gas-phase ligand exchange SiH3N(CH3)2 + SiH(CH3)3 → SiH4 + Si(CH3)3(N(CH3)2)
functional: ωB97M-V//ωB97X-D3(BJ)
remark: not checked against measurements
enthalpy of the singlet transition state relative to the separated reactants at 298 K: 111.5 kJ/mol

Sn(NMe2)4 adsorbed on hydroxylated β-Ga2O3(010), with 5.8 terminal OH and 5.8 bridging OH per nm², coverage 0.73 per nm², intact
functional: r²SCAN+rVV10
shortest bond length between an N atom of the adsorbate and an Ga atom of the surface: 2.23 Å
shortest bond length between an Sn atom of the adsorbate and an O atom of the surface: 2.21 Å
minimum H-bond length, surface O-H···N (H···acceptor distance): 1.68 Å
largest adsorption-induced change in Sn-N bond length: 0.139 Å
largest adsorption-induced change in C-N bond length: 0.027 Å
largest adsorption-induced change in C-H bond length: -0.010 Å

reaction Ru(chd)(CO)3* → Ru(chd)(CO)2* + CO* on Ru(0001) precovered with 7.5 CO per nm², 1.59 nm² cell, chd: 1,3-cyclohexadiene
functional: harmonic transition-state theory on RPBE//rev-vdW-DF2
remark: may be too fast, as any rise to the separated fragments isn't counted
common logarithm of the reaction probability per surface collision from the gas phase at 300 °C, layer blocking not included: -15.8

gaseous Te(OiPr)2⁺, doublet, cation of: diisopropoxotellurium
functional: ωB97X-D3(BJ)
Te partial atomic charge (Hirshfeld): 0.80 e
least positive Hirshfeld charge on one isopropoxo ligand: 0.09 e
most positive Hirshfeld charge on one isopropoxo ligand: 0.11 e
Hirshfeld spin on Te: 0.70
lowest Hirshfeld spin population on one isopropoxo ligand: 0.14
highest Hirshfeld spin population on one isopropoxo ligand: 0.16

Ta(CH3)2F3···Al(CH3)2F product complex formed by gas-phase ligand exchange between Ta(CH3)F4 and Al(CH3)3, singlet
functional: ωB97X-D3(BJ)
S_rel (298 K, 1 bar, separated reactants as zero): -183.6 J/(mol K)
d(F–Al) of the additional bond between the reactants: 1.85 Å
Mayer bond index of the additional F–Al bond joining the two reactants: 0.51
overall charge on the first reactant's atoms by Hirshfeld (stockholder) partitioning: -0.02 e

aqueous-phase silicon–nitrogen bond hydrolysis assisted by H3PO4 in silicon nitride modeled as the Si(NHSiH3)F2-NHSiH3 cluster, 3 further explicit waters, etchant at 1 mol/L, associative path
functional: ωB97M-V/C-PCM//B3LYP-D4
remark: this method missed its lab check
relative Gibbs energy of intermediate 1 (adduct, 25 °C, separated reactants = 0): 26.2 kJ/mol

α-As2Te3, tellurium-site bismuth (Bi(Te)), on the 4i site with 3 As neighbours at a mean 2.80 Å
functional: DFT-HSE06
remark: this charge state isn't settled
dNN(Bi–As) at q = +1: 2.82 Å
bismuth displacement from the lattice site in the +1 charge state: 0.92 Å
dNN(Bi–As) at q = -1: 2.83 Å
bismuth displacement from the lattice site in the -1 charge state: 0.39 Å

uncoated TiC(100) substrate, ordered monolayer of the phosphonic acid C8H19O3P (R-PO(OH)2 → RPO3H* + ½ H2, R = octyl)
functional: r²SCAN+rVV10 on rev-vdW-DF2 geometries
remark: this kind of calculation missed its lab check
optimal packing density among 3.06, 3.57 and 4.29 (lowest energy per molecule): 3.57 molecules/nm²